We ran SOGGA on the (10-10) surface of Mg3RhCu2In3 (P-62m) (19.7 Å film) and found that its mean density of states in a window of roughly ±0.2 eV centred on EF is 0.370 states/eV per atom.

We ran r2SCAN on ThPd₂Ge₂(100) surface (I4/mmm) (slab thickness = 8.5 Å) and found that its mean density of states in a window of roughly ±0.2 eV centred on EF is 0.704 states/eV per atom.

We ran rev-vdW-DF2 on V substituting for Ta in a sheet of Ta2CS2 (1 in 14) (remark: doubtful: it includes the strain energy of another functional's geometry) and found that its energy of substitution is 0.62 eV.

We ran HSE12s+SOC on the (110) surface of Li2MgIn (Fm-3m) (14.1 Å film) and found that its mean density of states in a window of roughly ±0.2 eV centred on EF is 0.363 states/eV per atom.

When Fe3Al2B2 (Cmmm) is calculated with SevenNet-0 (machine-learned potential), the GH is 90.25 GPa, the VRH Young's modulus is 240.4 GPa, the isotropic Poisson ratio (VRH) is 0.332, the polycrystalline P-wave velocity is 7.792 km s⁻¹, the S-wave velocity of the polycrystalline material is 3.906 km s⁻¹ and the Debye temperature derived from elastic moduli is 610.6 K.

When niobium replacing yttrium in M-type yttrium tantalate (1/4 substitution) is calculated with rMGGAC, the cell spin magnetic moment is 2 Bohr magnetons and the largest local magnetic moment (spin contribution) is 1.502 Bohr magnetons.

When WVO₄(010) surface (Pbcn) (slab thickness = 16.6 Å) is calculated with PBEsol (remark: not the ground state), the work function is 4.96 eV.

We ran r2SCAN on lithium replacing magnesium in Mg₄NiCu (P4/mcc) (6.25% Li-doped) and found that its mean density of states in a window of roughly ±0.4 eV centred on EF is 0.391 states/eV per atom.

We ran r2SCAN on InAlN₂(010) surface (Pna2₁) (slab thickness = 13.3 Å) and found that its ionization energy is 5.69 eV.

We ran HSE06 on bismuth replacing silicon in BaCaCu₂Si₂ (P3̄m1) (1/8 substitution) (remark: doubtful: it includes the strain energy of another functional's geometry) and found that its energy of substitution is -0.91 eV.

We ran BEEF-vdW on a substitutional titanium dopant (16-fold site) in tantalum metal (Ta) (P6₃/mmc) (1/36 substitution) and found that its mean density of states in a window of roughly ±0.4 eV centred on EF is 0.859 states/eV per atom.

When Ba₂AuP (R3̄m) is calculated with r2SCAN, the mean atomic volume is 36.8 Å3/atom.

When PtSi₄P₄ (P1) is calculated with r2SCAN+rVV10, the computed energy gap between occupied and unoccupied states is 0.091 eV.

When a neutral europium vacancy in PbFCl-type europium(III) oxychloride (supercell size: 24 atoms) is calculated with PBEsol, the mean density of states in a window of roughly ±0.4 eV centred on EF is 1.478 states/eV per atom, the near-EF spin polarization is 98.95 %, the cell spin magnetic moment is 39 Bohr magnetons and the largest local magnetic moment (spin contribution) is 6.033 Bohr magnetons.

When Ag₂BrI (P6₃mc) is calculated with r2SCAN+D3(BJ), the lattice constant a is 4.390 Å, the cell length c is 14.15 Å, the crystal density is 5.942 g/cm3, the nearest-neighbor distance averaged over all atoms is 2.778 Å and the average interlayer distance d is 7.073 Å.

When CdZn₂S₃ (Imm2) is calculated with vdW-DF-cx, the computed Eg^dir is 1.516 eV.

We ran HSE06 on the (001) surface of Sc2TaNbGe2 (P-4m2) (7.4 Å film) (remark: doubtful) and found that its mean density of states in a window of roughly ±0.2 eV centred on EF is 0.561 states/eV per atom.

When Na₇PbLi₈S₈ (C2/m) (dopants on nearby sites) is calculated with PBEsol, the computed largest spacing between adjacent energy levels near the Fermi level is 1.642 eV and the computed energy gap between occupied and unoccupied states is 0.939 eV.

We ran PBEsol on a neutral O interstitial in InAl5N4P2 (Cm) (36-atom cell) and found that its largest host-atom relaxation distance is 0.918 Å.

We ran HSE03 on Ga₆Sn(100) surface (P4/nbm) (slab thickness = 8.6 Å) (remark: doubtful) and found that its mean density of states in a window of roughly ±0.2 eV centred on EF is 0.341 states/eV per atom.

We ran HSE06 on Si substituting for As in AsNbO4 (P-1) (1 in 6) (remark: doubtful: it includes the strain energy of another functional's geometry) and found that its energy of substitution is -1.40 eV.

We ran PET-OMat-S (machine-learned potential) on La₄PtPd₃ (Pmm2) and found that its mean atomic volume is 25.8 Å3/atom.

When Al₃VO₆ (Cm) is calculated with r2SCAN, the average distance between Al and its 4 nearest neighbours is 1.867 Å and the average distance between V and its 4 nearest neighbours is 1.917 Å.

We ran M11-L on Sc3Co2Zn3 (P-62m) and found that its mean density of states in a window of roughly ±0.4 eV centred on EF is 0.831 states/eV per atom.